Simulation summary

Mg1 Pt1 Sc1 (space group #107), lattice parameters set to MgScNi values
functional: r2SCAN+rVV10
(ρλ)_ab: 12.01 10⁻¹⁶ Ω m²
product of resistivity and electron mean free path along the c direction: 9.148 10⁻¹⁶ Ω m²

CaZn2Ge2 (space group C2/m), on the lattice of SrZn2Ge2
functional: r²SCAN
mean nearest-neighbor separation: 2.683 Å
mean Ca-site bond distance (CN = 16): 3.389 Å

Hg2 Mg2 S3 Te1 (space group #65)
functional: HSE
enthalpy of formation: -0.65 eV/atom

Bi1 Ge2 Sb1 Se5 (space group #8)
functional: r²SCAN
lowest q = 0 optical phonon frequency ν_opt (minus sign if imaginary): -71.52 cm-1

Au3 Mg2 Zn3 (space group #38), lattice parameters set to Mg2Ir3Zn3 values
functional: GGA-PBEsol
DOS near E_F (about ±0.2 eV): 0.212 states/eV per atom

In3GaAl2P6 (space group Pmm2)
functional: GGA-PBEsol
conduction-band effective mass: 0.14 m0

Ag1 Cu2 Ni1 (space group #25)
functional: PET-OMat-S (machine-learned potential)
Voigt–Reuss–Hill shear modulus: 37.49 GPa
Young's modulus (Voigt–Reuss–Hill average): 103.1 GPa
Poisson's ratio ν_H in the Hill approximation: 0.375
longitudinal acoustic velocity (polycrystalline average): 4.465 km s⁻¹
polycrystalline transverse sound velocity: 1.999 km s⁻¹
Debye temperature from elastic constants: 285.6 K

Pt1 S2 Sn1 Te2 (space group #10), ε_[100] = -3.6%, uniaxial
functional: LDA
remark: doubtful: it relaxed to a cell whose proportions differ from the given one's by over 8%
DOS near E_F (about ±0.2 eV): 0.352 states/eV per atom
energy difference ΔE with respect to the unstrained lattice: 1.999 meV per atom
uniaxial stress (+ tensile, − compressive): -0.640 GPa

As1 Ga4 In2 N3 Sb2 (space group #1)
functional: r²SCAN
density ρ: 6.187 g/cm3
mean nearest-neighbor separation: 2.152 Å
cell parameter a: 6.469 Å
lattice parameter b: 6.606 Å
lattice parameter c: 6.625 Å
average bond length from As to its 4 closest atoms: 2.493 Å

Co1 Fe2 Pd3 (space group #10)
functional: PBEsol+DMFT
maximum long-time d-shell magnetic moment in the paramagnetic phase: 2.833 Bohr magnetons
largest instantaneous d-shell magnetic moment: 2.965 Bohr magnetons

Hg1 O6 Pb2 Zn1 (space group #146)
functional: mTASK
calculated energy gap: 0.00 eV

Bi1 Cs2 Rb1 (space group #225)
functional: LDA
lowest q = 0 optical phonon frequency ν_opt (minus sign if imaginary): 29.98 cm-1

Ba2 Sc1 Sr1 (space group #216)
functional: GGA-PBEsol
remark: without LO-TO splitting
ω_max(Γ): 112 cm-1

S1 Se2 Y2 (space group #71), (100)-plane biaxial strain: +3%
functional: r²SCAN
cell parameter a: 3.950 Å
lattice parameter b: 5.841 Å
lattice parameter c: 12.71 Å
density ρ: 4.165 g/cm3
mean nearest-neighbor separation: 2.809 Å
shortest bond length from Y to its first coordination sphere: 2.793 Å

La1 Pd1 Si1 (space group #187), ε_[1-100] = +1.2%, uniaxial
functional: LAK
volume per atom: 23.4 Å3/atom

As1 Cs1 P2 Zn4 (space group #123)
functional: GGA-PBEsol
enthalpy of formation: -0.28 eV/atom

MnP-type NiSi (space group Pnma), +1% biaxial strain in the (100) plane
functional: HSE
lowest q = 0 optical phonon frequency ν_opt (minus sign if imaginary): 155.4 cm-1

Mg2 Pd3 Sc1 (space group #123)
functional: PET-OMAD-S (machine-learned potential)
bulk modulus B_0: 99 GPa

Cd4 Li5 (space group #164)
functional: r²SCAN
enthalpy of formation: -0.24 eV/atom

K2RbIrH6 (space group Fm-3m)
functional: LDA
volume per atom: 14.3 Å3/atom

Be1 Pb2 S3 (space group #71)
functional: HSE
calculated energy gap: 0.00 eV

In1 Na1 Se2 (space group #164)
functional: HSE
calculated energy gap: 1.92 eV

Bi4Se4Br3Cl (space group Cm)
functional: TASK
directionally averaged hole effective mass (harmonic mean): 1.410 m0

Hf3 S6 Se4 Zr2 (space group #156), external pressure of 0.5 GPa
functional: r2SCAN+D3(BJ)
remark: without LO-TO splitting
ω_max(Γ): 347 cm-1